Simulation summary

When Fd-3m Ge with [Si_Ge] = 1.4×10²¹ cm⁻³ (3.12% of lattice sites) (periodic array of neutral dopants, at the undoped r2SCAN lattice, no spin-orbit coupling, conduction band edge taken at L) is calculated with r2SCAN meta-GGA (remark: the same calculation in HSE06 missed its lab check; the band edge that is followed isn't the host's outermost in this method), the calculated bandgap shift upon doping, measured between the host-like band edges is 0.026 eV.
When silicon (space group Fd-3m) substitutionally doped with arsenic to 3.9×10²⁰ atoms/cm³ (0.781 atomic percent) (periodic array of neutral dopants, at the undoped r2SCAN lattice, no spin-orbit coupling) is calculated with HSE06 on r2SCAN geometries (remark: this method missed its lab check), the calculated bandgap shift upon doping, measured between the host-like band edges is -0.024 eV.
We ran r2SCAN meta-GGA on cubic SiC (3C, F-43m) doped with 4.5×10²⁰ cm⁻³ P (0.926% of the Si sites) (periodic array of neutral dopants, at the undoped r2SCAN lattice, no spin-orbit coupling) (remark: the same calculation in HSE06 missed its lab check) and found that its calculated bandgap shift upon doping, measured between the host-like band edges is -0.011 eV.
We ran LAK on r2SCAN geometries on Fd-3m Ge with [B_Ge] = 1.4×10²¹ cm⁻³ (3.12% of lattice sites) (periodic array of neutral dopants, at the undoped r2SCAN lattice, no spin-orbit coupling, conduction band edge taken at L) (remark: the same calculation in HSE06 missed its lab check) and found that its calculated bandgap shift upon doping, measured between the host-like band edges is -0.068 eV.